r²SCAN predicts that Al3Sc in Pm-3m (L12 structure, under a constant hydrostatic pressure of 4 GPa, in tension along [111], other stresses relaxed, stress and strain counted from the hydrostatic state) (remark: past the first instability in r2SCAN) has a volume change (at 32.5% tensile strain) of 27.1 %.
r²SCAN gives cubic CdS (cadmium sulfide) in No. 216 (shear plane (111), shear direction [1-10], remaining stresses zero) a volume change (at 1.4% shear strain) of 0.0 %, a volume change (at 3.5% shear strain) of -0.1 %, a volume change (at 7% shear strain) of -0.2 %, a volume change (at 10.5% shear strain) of -0.5 %, a volume change (at 14% shear strain) of -1.0 % and a volume change (at 17.5% shear strain) of -1.5 %.